Simulation summary

## bare InP(110), surface P atom (bonded to 3 In, and to Zn of the adsorbate; 0.3 Å below the adsorbate-free surface's top heavy atom) beside the adsorbed product of the step ZnEt2 → ZnEt* + Et*, coverage 0.68 per nm²
PBEsol ΔSCF on r²SCAN+rVV10 geometries results
remark: its lab check passed, but had no case like this; the product may have lower forms
BE(P 2p3/2) relative to E_vac of the surface prior to adsorption (single-line experimental calibration): 133.66 eV
P 2p3/2 binding energy shift relative to the substrate peak: 0.16 eV